Simulation summary

Crystal; Space group; Theory; Magnetization M [Bohr magnetons per atom]
hexagonal Mo2Hf; P6_3/mmc, no. 194; r²SCAN+rVV10; 0.00
RbLaS2; R-3m; r²SCAN; 0.00